Task: estimate the BEEF-vdW result for Ti at the vanadium position (site 4 of 7) in V15W (No. 65) (Ti doping level: 6.67%).
Answer: electronic density of states near the Fermi level (within about 0.4 eV) 1.685 states/eV per atom

Q: What does r2SCAN+SOC give for a neutral Pd-on-Sc antisite (12-fold site) in Sc5Pd2Au (I4/mcm) (32-atom cell, from the pure elements) (remark: doubtful: it includes the strain energy of another functional's geometry)?
A: The formation enthalpy is -0.3 eV.

Q: What does DFT (PBEsol) give for In2F3 (No. 12)?
A: The transverse elastic wave velocity in the polycrystal is 1.714 km/s and the elastic Debye temperature θ_D is 217.9 K.

Task: estimate the PET-OMat-S (machine-learned potential) result for Y3Co2Zn (P4/mmm).
Answer: isotropic shear modulus μ (Hill approximation) 28.05 GPa, modulus of elasticity (Hill average) 74.05 GPa, elastic stiffness c11 118.4 GPa, elastic stiffness c12 46.50 GPa, elastic stiffness c13 52.21 GPa and elastic stiffness c33 84.32 GPa